Computed values

compound; space group; case; functional; average DOS within approximately ±0.4 eV of the Fermi level [states/eV per atom]
ordered V3Ge0.5Si0.5; Pm-3, #200; neutral silicon monovacancy, 32-atom simulation cell; PBE; 1.250